{"formula": "cubic Ga4AsP3", "sg": "P-43m", "case": "phosphorus-on-gallium antisite defect, growth conditions most conducive to defect formation", "xc": "r²SCAN with HSE06 band edges", "formation energy with Fermi level at valence band top (charge +2) [eV]": 0.35, "formation energy with Fermi level at valence band top (charge +1) [eV]": 1.22, "formation energy with Fermi level at valence band top (charge 0) [eV]": 2.42, "formation energy with Fermi level at valence band top (charge -1) [eV]": 4.08, "formation energy with Fermi level at valence band top (charge -2) [eV]": 6.11}
{"formula": "Ag2NiGaF7", "sg": "Imma", "case": "(011) surface, ending in 2 F (out of 3 F) over F, from the bulk band edges", "xc": "r²SCAN+U", "electron affinity [eV]": 5.2}
{"formula": "Nb3Bi", "sg": "Pm-3n", "case": "(211) surface, ending in Nb over NbBi", "xc": "r2SCAN", "tensile surface stress averaged over directions [N/m]": 1.7}
{"formula": "θ-CuAl2", "sg": "I4/mcm", "case": "dilute Ga dopant", "xc": "r2SCAN", "remark": "it replaces Al", "heat of solution at saturation [eV]": 0.39, "change of volume [Å³ per solute atom]": 0.7, "strongest binding with a neighbouring vacancy [eV]": 0.09}
{"formula": "tetragonal ZrSiO4", "sg": "I41/amd", "case": "nitrogen–vacancy pair moving on the oxygen sublattice, zircon-type, singly negative", "xc": "HSE06", "remark": "At the highest saddle the closed shell isn't the lowest electronic state", "migration barrier (in all three dimensions) [eV]": 4.21, "top of the highest hop in which the guest moves [eV]": 4.14}
{"formula": "rhombohedral Cu6Zn3As4S12", "sg": "R3", "case": "hydrogen at an interstitial site, growth conditions most conducive to defect formation", "xc": "r²SCAN with HSE06 band edges", "formation energy with Fermi level at valence band top (charge +1) [eV]": 1.14, "formation energy with Fermi level at valence band top (charge -1) [eV]": 2.41}
{"formula": "monoclinic Cu2HfSe3", "sg": "C2/m", "case": "selenium vacancy, Wyckoff position 4i (0.42, 0, 0.65)", "xc": "r²SCAN with HSE06 band edges", "transition level above valence band (+2/0) [eV]": 0.52, "transition level below conduction band (+2/0) [eV]": 0.76}
{"formula": "orthorhombic Bi2Se3", "sg": "Pnma", "case": "selenium-on-bismuth antisite defect, direct coordinates 0.01 0.25 0.17, Wyckoff symbol 4c", "xc": "r²SCAN+rVV10 with HSE06 band edges", "transition level above valence band (+1/-1) [eV]": 0.65, "transition level below conduction band (+1/-1) [eV]": 0.88}
{"formula": "tetragonal CeCo2Si2", "sg": "I4/mmm", "case": "(001) facet, half a layer of Ce termination above Si", "xc": "r2SCAN", "surface energy [J/m²]": 1.7}
{"formula": "orthorhombic TiRu3O8", "sg": "Immm", "case": "(010) facet, O termination above O and TiRu3O4", "xc": "r2SCAN", "surface energy [J/m²]": 1.0}
{"formula": "monoclinic TaSe3", "sg": "P21/m", "xc": "r²SCAN+rVV10", "layer thickness between outermost nuclei [Å]": 6.92, "layer spacing in the crystal [Å]": 8.16, "shortest contact between layers [Å]": 3.56}
{"formula": "monoclinic ZrO2", "sg": "P21/c", "case": "yttrium atom occupying a zirconium lattice site next to a nitrogen atom occupying an oxygen lattice site", "xc": "HSE06", "remark": "N_O–Y_Zr(+6) has rearranged away from the named sites; the host may rearrange around N_O–Y_Zr(+6); N_O–Y_Zr(+6) may not be converged; shallow levels aren't counted", "highest stable charge [e]": 6}
{"formula": "tetragonal DyBi2O4I", "sg": "P4/mmm", "case": "iron atom occupying a dysprosium lattice site", "xc": "DD-RSH-CAM", "remark": "4f levels left out", "transition level above valence band (0/-1) [eV]": 1.52, "transition level below conduction band (0/-1) [eV]": 1.08}
{"formula": "wurtzite ZnO", "sg": "P63mc", "case": "Li on Zn's site next to Na on Zn's site", "xc": "r2SCAN", "remark": "Li_Zn probably holds its hole too weakly here; a level of Na_Zn may be missing", "binding energy (positive if they attract) (Li_Zn(-1) + Na_Zn(-1) → Li_Zn–Na_Zn(-2)) [eV]": -0.51}
{"formula": "Ta4Zn3", "sg": "P6/mmm", "case": "(10-11) surface, ending in half a plane of Zn over Ta", "xc": "r2SCAN", "work function [eV]": 4.1}
{"formula": "rhombohedral In2(CN2)3", "sg": "R-3c", "case": "indium self-interstitial", "xc": "r²SCAN with HSE06 band edges", "remark": "further charges may be stable", "transition level above valence band (+3/+1) [eV]": 1.59, "transition level below conduction band (+3/+1) [eV]": 1.77}
{"formula": "monoclinic KBaYSi2O7", "sg": "P21/c", "case": "nitrogen atom occupying an oxygen lattice site, Wyckoff 4e, fractional coordinates (0.18, 0.7, 0.76), defect formation energy minimized over allowed chemical potentials", "xc": "r²SCAN with HSE06 band edges", "remark": "further charges may be stable", "formation energy with Fermi level at valence band top (charge 0) [eV]": 1.93, "formation energy with Fermi level at valence band top (charge -1) [eV]": 4.61}
{"formula": "triclinic Ca2ZrTiSi2O10", "sg": "P-1", "case": "fluorine atom occupying an oxygen lattice site, Wyckoff position 2i (0.39, 0.24, 0.57)", "xc": "r²SCAN with HSE06 band edges", "remark": "further charges may be stable", "zero phonon line (hole capture at charge 0) [eV]": 3.80, "relaxation energy (hole capture at charge 0) [eV]": 1.07, "mean phonon energy (hole capture at charge 0) [meV]": 85, "lower bound on the Huang Rhys factor (hole capture at charge 0)": 12.6, "classical barrier to nonradiative capture (hole capture at charge 0) [eV]": 1.74, "emission peak if radiative (hole capture at charge 0) [eV]": 2.73}
{"formula": "orthorhombic Sc6Zn5Sn", "sg": "Cmmm", "case": "(100) facet, Sc6Zn5Sn termination above Sc6Zn5Sn", "xc": "r2SCAN", "surface energy [J/m²]": 1.3}
{"formula": "rhombohedral Ge2Se3", "sg": "R-3m", "case": "(01-111) facet, Se termination above Ge", "xc": "r²SCAN+rVV10", "surface energy [J/m²]": 0.3}
{"formula": "CsGaSe3", "sg": "P21/c", "case": "Ga vacancy", "xc": "r²SCAN+rVV10 with HSE06 band edges", "remark": "further charges may be stable", "zero phonon line (electron capture at charge 0) [eV]": 1.88, "relaxation energy (electron capture at charge 0) [eV]": 0.79, "mean phonon energy (electron capture at charge 0) [meV]": 16, "lower bound on the Huang Rhys factor (electron capture at charge 0)": 48.4, "classical barrier to nonradiative capture (electron capture at charge 0) [eV]": 0.37, "emission peak if radiative (electron capture at charge 0) [eV]": 1.08}
{"formula": "Al4GeO8", "sg": "C2/m", "case": "(001) surface, ending in O over Al, from the bulk band edges", "xc": "HSE06", "ionization energy [eV]": 9.2}
{"formula": "triclinic RuSi4P4", "sg": "P1", "case": "(101) facet, P termination above P and Si, from the bulk band edges", "xc": "r2SCAN", "electron affinity [eV]": 4.0}
{"formula": "RbVF4·2H2O", "sg": "C2/c", "case": "(10-1) surface, ending in H over FHO, from the bulk band edges", "xc": "HSE06", "ionization energy [eV]": 5.6}